formula & system & method & remark & result \\
\hline
a free-standing (011) film of 8 cation layers cut from monoclinic (P21/c) HfO2 & with 3 × (O replaced by NH) on each face per 37 Å² cell & HSE06 on r²SCAN+rVV10 geometries & not checked against measurements; sensitive to the arrangement of H & size of the vacuum-level shift from one face to the other 0.01 eV; IP − IP_bare (each from the bulk valence band edge and averaged over both faces) -0.82 eV \\
freestanding ZrO$_{2}$ membrane with (-111) faces and 2 cation layers, derived from the monoclinic P21/c polymorph & after adsorption of 4 H$_{2}$O per 44 Å² on each of the two surfaces & HSE06 on r²SCAN+rVV10 geometries & not checked against measurements; some molecules are loosely bound and turn easily; sensitive to the arrangement of H & size of the vacuum-level shift from one face to the other 0.00 eV; IP − IP_bare (each from the bulk valence band edge and averaged over both faces) -1.44 eV \\
freestanding Hf$_{0.5}$Zr$_{0.5}$O$_{2}$ membrane with (100) faces and 6 cation layers, derived from the monoclinic P21/c polymorph & 1 H$_{2}$O adsorbed on each side of the slab per 27 Å² cell, alternating Hf and Zr cation planes & PBEsol on r²SCAN+rVV10 geometries & not checked against measurements; sensitive to the arrangement of H & size of the vacuum-level shift from one face to the other 0.01 eV \\